Calculated properties

compound & symmetry & system & expt. & theory & remark & result \\
\hline
orthorhombic Na$_2$MnCl$_4$ & Pbam, #55 & - & density = 2.53 g/cm³ (Sr2PbO4 type, single crystal, flotation in toluene) & r2SCAN+U+rVV10 & - & theoretical density 2.61 g cm⁻³; signed distance to the hull of all other phases (positive above) 3 meV atom⁻¹ \\
trigonal MgGaSe$_2$Br & P3m1, #156 & - & - & r2SCAN+rVV10 & - & formation energy per atom -1.16 eV/atom \\
hexagonal Hf$_9$Os$_3$AlSi & P6$_3$/mmc, #194 & - & - & r²SCAN & - & theoretical density 13.88 g cm⁻³; signed distance to the hull of all other phases (positive above) 71 meV atom⁻¹; cohesive energy 6.92 eV/atom; DOS at E$_F$ 0.76 per eV per atom \\
cubic K$_2$RuH$_6$ & Fm$\bar{3}$m, #225 & - & - & r²SCAN & the magnetic order is undecided & net magnetic moment μ 0.00 μ_B/atom \\
LiLuSi2N4 & Pc & - & - & r²SCAN & - & V/N 11.1 Å^3/atom \\
β-LiAl & - & - & density = 1.725 g/cm³ (δ, cubic) & PBE & - & theoretical density 1.76 g cm⁻³; signed distance to the hull of all other phases (positive above) -8 meV atom⁻¹; cohesive energy 2.70 eV/atom; DOS at E$_F$ 0.21 per eV per atom \\
LiNbO3-type FeTiO$_3$ & - & - & - & r²SCAN & - & maximum spin polarization of the current over all directions 0.0 %; maximum altermagnetic splitting ΔE$_{max}$ 0.00 eV; mean altermagnetic band splitting 0.000 eV \\
Co2Al3 & P-3m1 & - & - & r²SCAN & - & theoretical density 4.93 g cm⁻³; signed distance to the hull of all other phases (positive above) 126 meV atom⁻¹; cohesive energy 4.40 eV/atom; DOS at E$_F$ 0.70 per eV per atom \\
hexagonal SiHS & P6$_4$, #172 & without spin polarization & - & r²SCAN & - & V/N 25.4 Å^3/atom \\
monoclinic AgF$_2$ & C2/m, #12 & - & AgF2 (Pbca): formation enthalpy = -370 kJ/mol (298 K) & r2SCAN+rVV10 & - & formation energy per atom -1.26 eV/atom \\
YbPO4 & Cmcm & - & - & the free ion's multiplets & - & effective magnetic moment of the free f ion at room temperature 4.5 μB \\
hexagonal MgAgAu & P6$_3$/mmc, #194 & - & - & r²SCAN & - & modulus of elasticity in shear 19.8 GPa; Young's modulus 55 GPa \\